| Compound | Space group | Theory | Result |
|---|---|---|---|
| C9H11ClCu2O10 | Cmcm | r²SCAN+rVV10 | nearest-neighbour H–O distance 0.98 Å; nearest-neighbour H–C distance 1.08 Å; nearest-neighbour C–O distance 1.23 Å; nearest-neighbour spacing d(C–C) 1.39 Å; nearest-neighbour Cu–O distance 1.90 Å; nearest-neighbour H–Cl distance 2.17 Å |
| Sr₂Ga₃Al₄Si | P4̄m2 | r2SCAN meta-GGA | nearest-neighbour Ga–Al distance 2.55 Å; nearest-neighbour Al–Si distance 2.59 Å; nearest-neighbour Sr–Al distance 3.40 Å |
| Sc6SnAs2S3 | C2/m | r2SCAN meta-GGA | nearest-neighbour Sc–S distance 2.61 Å; nearest-neighbour Sc–As distance 2.68 Å; nearest-neighbour Sc–Sn distance 2.81 Å |
| La₂S₃ | P2₁/m | r²SCAN+rVV10 | nearest-neighbour La–S distance 2.79 Å |
| Rb₄BaPu₃O₁₂ | R3̄ | r²SCAN+U | nearest-neighbour Pu–O distance 1.88 Å; nearest-neighbour Ba–O distance 2.54 Å; nearest-neighbour Rb–O distance 3.09 Å |
| Sc₃NiN | Cmcm | r2SCAN meta-GGA | nearest-neighbour Sc–N distance 2.24 Å; nearest-neighbour Sc–Ni distance 2.63 Å |
| LaCuO₃ | Pbcm | r2SCAN meta-GGA | nearest-neighbour Cu–O distance 1.81 Å; nearest-neighbour La–O distance 2.44 Å |
| CoFeN₂ | R3m | r2SCAN meta-GGA | nearest-neighbour Co–N distance 1.87 Å; nearest-neighbour Fe–N distance 1.87 Å |
| D023 HfAl₃ | I4/mmm | r2SCAN meta-GGA | nearest-neighbour spacing d(Al–Al) 2.81 Å; nearest-neighbour Hf–Al distance 2.81 Å |
| HfTi2TaN4 | P2/m | r2SCAN meta-GGA | nearest-neighbour Ti–N distance 2.14 Å; nearest-neighbour Ta–N distance 2.19 Å; nearest-neighbour Hf–N distance 2.21 Å |
| Y₂Au₆Al | P3̄m1 | r2SCAN meta-GGA | nearest-neighbour Au–Al distance 2.55 Å; nearest-neighbour Y–Au distance 3.10 Å |
| Zn2Ga7Al2 | C2/m | r2SCAN meta-GGA | nearest-neighbour spacing d(Zn–Zn) 2.54 Å; nearest-neighbour Zn–Ga distance 2.56 Å; nearest-neighbour Ga–Al distance 2.67 Å |
| BiIn₂SbO₈ | Cmmm | r2SCAN meta-GGA | nearest-neighbour Sb–O distance 1.96 Å; nearest-neighbour Bi–O distance 2.04 Å; nearest-neighbour In–O distance 2.12 Å |
| NaClF5 | Cmcm | r2SCAN meta-GGA | nearest-neighbour Cl–F distance 1.77 Å; nearest-neighbour Na–F distance 2.26 Å |
| Zr₂ON₂ | Pnma | r2SCAN meta-GGA | nearest-neighbour Zr–N distance 2.17 Å; nearest-neighbour Zr–O distance 2.26 Å |
| Sr₄Ag₃Au | Pmm2 | r2SCAN meta-GGA | nearest-neighbour spacing d(Ag–Ag) 2.88 Å; nearest-neighbour Ag–Au distance 2.92 Å; nearest-neighbour Sr–Ag distance 3.31 Å; nearest-neighbour Sr–Au distance 3.31 Å |
| Fr2PSe5 | P-1 | r²SCAN+rVV10 | nearest-neighbour P–Se distance 2.16 Å; nearest-neighbour spacing d(Se–Se) 2.31 Å; nearest-neighbour Fr–Se distance 3.68 Å |
| Cu10Ge3 | P63/m | r2SCAN meta-GGA | nearest-neighbour spacing d(Cu–Cu) 2.44 Å; nearest-neighbour Cu–Ge distance 2.49 Å |
| FrHF₂ | I4/mcm | r2SCAN meta-GGA | nearest-neighbour H–F distance 1.14 Å; nearest-neighbour Fr–F distance 3.17 Å |
| Ca₂Fe₂As₂N | C2/m | r2SCAN meta-GGA | nearest-neighbour Fe–N distance 1.84 Å; nearest-neighbour Fe–As distance 2.42 Å; nearest-neighbour Ca–N distance 2.58 Å |
| FrAsBrF₃ | C2/m | r2SCAN meta-GGA | nearest-neighbour As–F distance 1.76 Å; nearest-neighbour As–Br distance 3.12 Å; nearest-neighbour Fr–F distance 3.18 Å |
| Ru₅Si₃ | Pbam | r2SCAN meta-GGA | nearest-neighbour Ru–Si distance 2.37 Å |
| FeRu₄Al₅ | P4/mmm | r2SCAN meta-GGA | nearest-neighbour Ru–Al distance 2.51 Å; nearest-neighbour Fe–Al distance 2.57 Å |
| AgInZrSe3 | P21/m | r²SCAN+rVV10 | nearest-neighbour Ag–Se distance 2.59 Å; nearest-neighbour Zr–Se distance 2.66 Å; nearest-neighbour In–Se distance 3.18 Å |
| CaFeF₄ | C2/c | r²SCAN+U | nearest-neighbour Fe–F distance 2.00 Å; nearest-neighbour Ca–F distance 2.29 Å |
| Tl₃Sm₂BiSe₆ | C2/m | r²SCAN+rVV10 | nearest-neighbour Sm–Se distance 2.92 Å; nearest-neighbour Bi–Se distance 2.95 Å; nearest-neighbour Tl–Se distance 3.27 Å |
| SrCaMg2Si2 | P-3m1 | r2SCAN meta-GGA | nearest-neighbour Mg–Si distance 2.69 Å; nearest-neighbour Ca–Mg distance 3.10 Å; nearest-neighbour Sr–Si distance 3.44 Å |
| Na₄Y₃BiS₈ | R3̄m | r2SCAN meta-GGA | nearest-neighbour Y–S distance 2.76 Å; nearest-neighbour Bi–S distance 2.81 Å; nearest-neighbour Na–S distance 2.88 Å |
| LaMn₂C₂ | Fddd | r2SCAN meta-GGA | nearest-neighbour Mn–C distance 2.00 Å; nearest-neighbour La–C distance 2.81 Å |
| ScVO4 | P2/c | r2SCAN meta-GGA | nearest-neighbour V–O distance 1.71 Å; nearest-neighbour Sc–O distance 2.09 Å |
| Tm₆FeSb₂ | P6̄2m | r²SCAN+rVV10 | nearest-neighbour Tm–Fe distance 2.79 Å; nearest-neighbour Tm–Sb distance 3.13 Å |
| K₂NaCeF₈ | I4̄m2 | r2SCAN meta-GGA | nearest-neighbour Ce–F distance 2.27 Å; nearest-neighbour Na–F distance 2.51 Å; nearest-neighbour K–F distance 2.63 Å |